DFT results

r2SCAN+rVV10 predicts that Cu3Au-type HfIr₃ has an elastic constant C44 of 229.2 GPa, a Poisson's ratio (Hill average) of 0.264, a longitudinal speed of sound in a polycrystal of 5.139 km/s, a transverse speed of sound in a polycrystal of 2.909 km/s and an elastic Debye temperature of 388.6 K.